Calculated properties

Calculations on Sc2AgAu [P4/mmm] with DFT (r2SCAN) yield a volume-specific absorption cross-section σ_abs/V of a small sphere in H₂O (400–700 nm) of 27 μm²/μm³ and a volume-specific absorption cross-section σ_abs/V of a small sphere in H₂O (700–1350 nm) of 9.9 μm²/μm³.
Calculations on La8Co2Ru [C2/m] with DFT (r2SCAN) yield a magnetic moment of 0.00 μB per atom.
Calculations on Li4CeCu3F12 [Im-3] with r2SCAN+U yield a free-carrier plasma frequency of 0.14 eV, a Fermi velocity vF (rms) of 0.08 ×10⁵ m/s, a ρ·λ of 214 ×10⁻¹⁶ Ω m² and a spin polarization of the current of -100 %.
Calculations on Pt8Zn2As [P4/mmm] with DFT (r2SCAN) yield a ⟨V_Bader⟩(Pt) of 17.0 Å³, a ⟨V_Bader⟩(Zn) of 9.8 Å³ and a ⟨V_Bader⟩(As) of 13.1 Å³.
Calculations on Cs4PuS4 [I-42m] with r2SCAN+rVV10 yield a calculated smallest direct gap of 1.51 eV and a calculated band gap with SOC of 1.29 eV.
Calculations on LaYAl [I4mm] with DFT (r2SCAN) yield a L* of 81, a CIELAB a* of 2, a CIELAB yellow-blue coordinate b* of 7 and a chroma C* of 7.
Calculations on CaNiAs2 [I-4m2] with DFT (r2SCAN) yield an interband ε2 averaged over 800–2500 nm of 16.
Calculations on potassium Kurrol's salt (KPO3) [P21/c] with DFT (r2SCAN) yield a K 3p PDOS per atom integrated over occupied states of 6.0, a band center ε_3p − E_VBM of occupied K states of -10.58 eV, a P 3p PDOS per atom integrated over occupied states of 1.2, a band center ε_3p − E_VBM of occupied P states of -5.12 eV, an O 2p PDOS per atom integrated over occupied states of 5.0 and a band center ε_2p − E_VBM of occupied O states of -2.43 eV.